Simulation summary

When YbCo3 (space group R-3m) is calculated with r2SCAN meta-GGA, the plasma frequency is 3.07 eV, the rms Fermi velocity is 2.18 ×10⁵ m/s, the resistivity times mean free path is 18.2 ×10⁻¹⁶ Ω m², the lowest plasma frequency is 2.69 eV, the highest plasma frequency is 3.24 eV and the resistivity times mean free path along best axis is 16.5 ×10⁻¹⁶ Ω m².

We ran r2SCAN meta-GGA on BiRhTiO6 (space group P312) and found that its plasma frequency is 1.22 eV, its rms Fermi velocity is 1.58 ×10⁵ m/s, its resistivity times mean free path is 63.0 ×10⁻¹⁶ Ω m², its lowest plasma frequency is 1.12 eV, its highest plasma frequency is 1.40 eV and its resistivity times mean free path along best axis is 45.3 ×10⁻¹⁶ Ω m².

We ran r2SCAN meta-GGA on CaMg4Sn5 (space group P4/mmm) and found that its plasma frequency is 7.83 eV, its rms Fermi velocity is 11.3 ×10⁵ m/s, its resistivity times mean free path is 9.44 ×10⁻¹⁶ Ω m², its lowest plasma frequency is 5.66 eV, its highest plasma frequency is 8.72 eV and its resistivity times mean free path along best axis is 7.94 ×10⁻¹⁶ Ω m².

We ran r2SCAN meta-GGA on Sr2Pt4In3Bi (space group P-4m2) and found that its plasma frequency is 4.02 eV, its rms Fermi velocity is 6.26 ×10⁵ m/s, its resistivity times mean free path is 20.0 ×10⁻¹⁶ Ω m², its lowest plasma frequency is 2.11 eV, its highest plasma frequency is 4.69 eV and its resistivity times mean free path along best axis is 14.9 ×10⁻¹⁶ Ω m².

When Hf3RhGe3 (space group C2/m) is calculated with r2SCAN meta-GGA, the plasma frequency is 2.75 eV, the rms Fermi velocity is 3.71 ×10⁵ m/s, the resistivity times mean free path is 26.2 ×10⁻¹⁶ Ω m², the lowest plasma frequency is 2.43 eV, the highest plasma frequency is 3.19 eV and the resistivity times mean free path along best axis is 20.1 ×10⁻¹⁶ Ω m².

When RhZn2 (space group Pnma) is calculated with r2SCAN meta-GGA, the plasma frequency is 4.60 eV, the rms Fermi velocity is 5.83 ×10⁵ m/s, the resistivity times mean free path is 14.1 ×10⁻¹⁶ Ω m², the lowest plasma frequency is 3.41 eV, the highest plasma frequency is 5.43 eV and the resistivity times mean free path along best axis is 10.6 ×10⁻¹⁶ Ω m².

We ran r2SCAN meta-GGA on A-site-ordered perovskite NaCu3V4O12 and found that its plasma frequency is 2.23 eV, its rms Fermi velocity is 2.79 ×10⁵ m/s, its resistivity times mean free path is 30.1 ×10⁻¹⁶ Ω m² and its spin polarisation of current is 100 %.

We ran r2SCAN meta-GGA on Sc5Au2Ga2 (space group Cmce) and found that its plasma frequency is 2.16 eV, its rms Fermi velocity is 2.37 ×10⁵ m/s, its resistivity times mean free path is 29.2 ×10⁻¹⁶ Ω m², its lowest plasma frequency is 1.80 eV, its highest plasma frequency is 2.53 eV and its resistivity times mean free path along best axis is 24.1 ×10⁻¹⁶ Ω m².

We ran r2SCAN meta-GGA on Ca6MgNi2 (space group Immm) and found that its plasma frequency is 2.52 eV, its rms Fermi velocity is 3.18 ×10⁵ m/s, its resistivity times mean free path is 26.6 ×10⁻¹⁶ Ω m², its lowest plasma frequency is 2.43 eV, its highest plasma frequency is 2.66 eV and its resistivity times mean free path along best axis is 24.1 ×10⁻¹⁶ Ω m².

When Ca3CuAl4 (space group Pmmn) is calculated with r2SCAN meta-GGA, the plasma frequency is 3.04 eV, the rms Fermi velocity is 4.13 ×10⁵ m/s, the resistivity times mean free path is 27.6 ×10⁻¹⁶ Ω m², the lowest plasma frequency is 0.95 eV, the highest plasma frequency is 4.02 eV and the resistivity times mean free path along best axis is 19.3 ×10⁻¹⁶ Ω m².

We ran r2SCAN meta-GGA on ZrTiMn (space group Imma) and found that its plasma frequency is 2.37 eV, its rms Fermi velocity is 1.97 ×10⁵ m/s, its resistivity times mean free path is 20.4 ×10⁻¹⁶ Ω m², its lowest plasma frequency is 2.10 eV, its highest plasma frequency is 2.68 eV and its resistivity times mean free path along best axis is 17.5 ×10⁻¹⁶ Ω m².

When Ta6MoOs (space group I4/mmm) is calculated with r2SCAN meta-GGA, the plasma frequency is 6.17 eV, the rms Fermi velocity is 6.66 ×10⁵ m/s, the resistivity times mean free path is 9.14 ×10⁻¹⁶ Ω m², the lowest plasma frequency is 4.90 eV, the highest plasma frequency is 6.72 eV and the resistivity times mean free path along best axis is 7.78 ×10⁻¹⁶ Ω m².

We ran r2SCAN meta-GGA on Ca2Zn5Ga (space group Cmcm) and found that its plasma frequency is 4.09 eV, its rms Fermi velocity is 5.10 ×10⁵ m/s, its resistivity times mean free path is 16.3 ×10⁻¹⁶ Ω m², its lowest plasma frequency is 3.33 eV, its highest plasma frequency is 4.72 eV and its resistivity times mean free path along best axis is 12.5 ×10⁻¹⁶ Ω m².

We ran r2SCAN+rVV10 on Rb2TlAg2Br7 (space group I4/mmm) and found that its plasma frequency is 2.42 eV, its rms Fermi velocity is 6.36 ×10⁵ m/s, its resistivity times mean free path is 54.0 ×10⁻¹⁶ Ω m², its lowest plasma frequency is 0.29 eV, its highest plasma frequency is 2.95 eV and its resistivity times mean free path along best axis is 36.2 ×10⁻¹⁶ Ω m².

We ran r2SCAN meta-GGA on Sc2MgCBi (space group P4/mmm) and found that its plasma frequency is 3.23 eV, its rms Fermi velocity is 4.48 ×10⁵ m/s, its resistivity times mean free path is 21.4 ×10⁻¹⁶ Ω m², its lowest plasma frequency is 3.06 eV, its highest plasma frequency is 3.55 eV and its resistivity times mean free path along best axis is 19.2 ×10⁻¹⁶ Ω m².

When HfTi2Ni2Pd2As4 (space group Pm) is calculated with r2SCAN meta-GGA, the plasma frequency is 0.74 eV, the rms Fermi velocity is 1.72 ×10⁵ m/s, the resistivity times mean free path is 167 ×10⁻¹⁶ Ω m², the lowest plasma frequency is 0.54 eV, the highest plasma frequency is 0.96 eV and the resistivity times mean free path along best axis is 106 ×10⁻¹⁶ Ω m².

We ran r2SCAN+rVV10 on La4SbAs2S (space group Imma) and found that its plasma frequency is 3.24 eV, its rms Fermi velocity is 6.66 ×10⁵ m/s, its resistivity times mean free path is 31.4 ×10⁻¹⁶ Ω m², its lowest plasma frequency is 3.23 eV, its highest plasma frequency is 3.26 eV and its resistivity times mean free path along best axis is 31.3 ×10⁻¹⁶ Ω m².

When UAuGa (space group P63/mmc) is calculated with r2SCAN meta-GGA, the plasma frequency is 2.04 eV, the rms Fermi velocity is 2.59 ×10⁵ m/s, the resistivity times mean free path is 34.6 ×10⁻¹⁶ Ω m², the lowest plasma frequency is 1.61 eV, the highest plasma frequency is 2.71 eV and the resistivity times mean free path along best axis is 21.5 ×10⁻¹⁶ Ω m².

We ran r2SCAN meta-GGA on Mg2Pd5Ag (space group I4/mmm) and found that its plasma frequency is 5.21 eV, its rms Fermi velocity is 4.76 ×10⁵ m/s, its resistivity times mean free path is 10.4 ×10⁻¹⁶ Ω m², its lowest plasma frequency is 5.20 eV, its highest plasma frequency is 5.22 eV and its resistivity times mean free path along best axis is 10.1 ×10⁻¹⁶ Ω m².

When LaRhTe (space group P63/mmc) is calculated with r2SCAN meta-GGA, the plasma frequency is 2.18 eV, the rms Fermi velocity is 4.18 ×10⁵ m/s, the resistivity times mean free path is 46.2 ×10⁻¹⁶ Ω m², the lowest plasma frequency is 1.42 eV, the highest plasma frequency is 2.47 eV and the resistivity times mean free path along best axis is 37.1 ×10⁻¹⁶ Ω m².

When Ra3PaO6 (space group R-3) is calculated with r2SCAN meta-GGA, the plasma frequency is 0.38 eV, the rms Fermi velocity is 0.52 ×10⁵ m/s, the resistivity times mean free path is 180 ×10⁻¹⁶ Ω m², the lowest plasma frequency is 0.35 eV, the highest plasma frequency is 0.40 eV and the resistivity times mean free path along best axis is 171 ×10⁻¹⁶ Ω m².

When Cu2PtSi (space group Imm2) is calculated with r2SCAN meta-GGA, the plasma frequency is 5.88 eV, the rms Fermi velocity is 6.66 ×10⁵ m/s, the resistivity times mean free path is 10.1 ×10⁻¹⁶ Ω m², the lowest plasma frequency is 5.76 eV, the highest plasma frequency is 6.03 eV and the resistivity times mean free path along best axis is 9.89 ×10⁻¹⁶ Ω m².

When ZrZnAl (space group Imma) is calculated with r2SCAN meta-GGA, the plasma frequency is 2.74 eV, the rms Fermi velocity is 3.19 ×10⁵ m/s, the resistivity times mean free path is 23.0 ×10⁻¹⁶ Ω m², the lowest plasma frequency is 2.58 eV, the highest plasma frequency is 2.85 eV and the resistivity times mean free path along best axis is 20.6 ×10⁻¹⁶ Ω m².

When Sc2PtAu (space group Pmc21) is calculated with r2SCAN meta-GGA, the plasma frequency is 3.39 eV, the rms Fermi velocity is 3.68 ×10⁵ m/s, the resistivity times mean free path is 16.5 ×10⁻¹⁶ Ω m², the lowest plasma frequency is 2.80 eV, the highest plasma frequency is 3.97 eV and the resistivity times mean free path along best axis is 12.2 ×10⁻¹⁶ Ω m².

We ran r2SCAN meta-GGA on Sc3CrC3 (space group Cmcm) and found that its plasma frequency is 2.03 eV, its rms Fermi velocity is 2.48 ×10⁵ m/s, its resistivity times mean free path is 33.1 ×10⁻¹⁶ Ω m², its lowest plasma frequency is 1.37 eV, its highest plasma frequency is 2.89 eV and its resistivity times mean free path along best axis is 18.1 ×10⁻¹⁶ Ω m².

We ran r2SCAN meta-GGA on La2AgO4 (space group I4/mmm) and found that its plasma frequency is 3.39 eV, its rms Fermi velocity is 9.25 ×10⁵ m/s, its resistivity times mean free path is 39.5 ×10⁻¹⁶ Ω m², its lowest plasma frequency is 0.05 eV, its highest plasma frequency is 4.15 eV and its resistivity times mean free path along best axis is 26.3 ×10⁻¹⁶ Ω m².

When gamma-lanthanum metal is calculated with r2SCAN meta-GGA, the plasma frequency is 4.90 eV, the rms Fermi velocity is 5.02 ×10⁵ m/s, the resistivity times mean free path is 10.8 ×10⁻¹⁶ Ω m² and the spin polarisation of current is 14 %.

We ran r2SCAN meta-GGA on Ti2Mo4Si5 (space group Ibam) and found that its plasma frequency is 2.52 eV, its rms Fermi velocity is 2.60 ×10⁵ m/s, its resistivity times mean free path is 22.0 ×10⁻¹⁶ Ω m², its lowest plasma frequency is 1.68 eV, its highest plasma frequency is 3.50 eV and its resistivity times mean free path along best axis is 12.7 ×10⁻¹⁶ Ω m².

We ran r2SCAN meta-GGA on NiInGa (space group F-43m) and found that its plasma frequency is 8.03 eV, its rms Fermi velocity is 10.1 ×10⁵ m/s and its resistivity times mean free path is 7.80 ×10⁻¹⁶ Ω m².

We ran r2SCAN meta-GGA on Ba3Pt3Zn8 (space group Immm) and found that its plasma frequency is 3.54 eV, its rms Fermi velocity is 4.65 ×10⁵ m/s, its resistivity times mean free path is 20.0 ×10⁻¹⁶ Ω m², its lowest plasma frequency is 2.63 eV, its highest plasma frequency is 4.29 eV and its resistivity times mean free path along best axis is 15.4 ×10⁻¹⁶ Ω m².

When Fe5Pd6Pt (space group Immm) is calculated with r2SCAN meta-GGA, the plasma frequency is 5.03 eV, the rms Fermi velocity is 4.79 ×10⁵ m/s, the resistivity times mean free path is 12.9 ×10⁻¹⁶ Ω m², the lowest plasma frequency is 4.92 eV, the highest plasma frequency is 5.15 eV and the resistivity times mean free path along best axis is 10.7 ×10⁻¹⁶ Ω m².

We ran r2SCAN meta-GGA on ordered HfIn0.8Al0.2 (space group P4/mmm) and found that its plasma frequency is 4.78 eV, its rms Fermi velocity is 5.80 ×10⁵ m/s, its resistivity times mean free path is 13.1 ×10⁻¹⁶ Ω m², its lowest plasma frequency is 2.58 eV, its highest plasma frequency is 5.56 eV and its resistivity times mean free path along best axis is 9.61 ×10⁻¹⁶ Ω m².